Computed values

Calculations on HfTaC2 in P4/mmm with PET-OMAD-S (machine-learned potential) yield a minimum optical phonon frequency ω_min at the Γ point (imaginary modes negative) of 152.3 cm⁻¹.
With PBE+D3(BJ), we obtain for SbNbSe4 in No. 10 a minimum optical phonon frequency ω_min at the Γ point (imaginary modes negative) of -37.57 cm⁻¹.
With PET-OMAD-S (machine-learned potential), we obtain for TiWO5 in No. 31 a minimum optical phonon frequency ω_min at the Γ point (imaginary modes negative) of 26.25 cm⁻¹.
With PBE, we obtain for Hf3CN2 in No. 139 a minimum optical phonon frequency ω_min at the Γ point (imaginary modes negative) of 125.2 cm⁻¹.
Calculations on CrMoCN in No. 156 with PBE (remark: doubtful) yield a minimum optical phonon frequency ω_min at the Γ point (imaginary modes negative) of 221.6 cm⁻¹.
Calculations on HfZr4N5 in No. 87 with PBEsol yield a minimum optical phonon frequency ω_min at the Γ point (imaginary modes negative) of 139.0 cm⁻¹.
With PET-MAD-S 1.6 (machine-learned potential), we obtain for HfTiN in No. 65 a minimum optical phonon frequency ω_min at the Γ point (imaginary modes negative) of 28.83 cm⁻¹.
With PBE+D3(BJ), we obtain for MoReS4 in Pm a minimum optical phonon frequency ω_min at the Γ point (imaginary modes negative) of 133.0 cm⁻¹.